DFT results

1. reaction Ru(acac)2(CO)* → Ru(acac)2* + CO* on Ru(10-11), acac: acetylacetonate: rev-vdW-DF2 (remark: this method missed its lab check; an earlier saddle may be higher; no saddle was found on the path) energy of the proposed path's top above the adsorbed reactant 0.22 eV
2. surface reaction Al(CH3)Br_ads → AlBr_ads + CH3_ads over Mo(110): RPBE//rev-vdW-DF2 (remark: a bond is so stretched that an adsorbate may be little more than its pieces; the barrier may be far too high, as the path may not begin at the reactant's lowest pose; no saddle, as the path falls straight to the products) energy of the proposed path's top above the adsorbed reactant 0.81 eV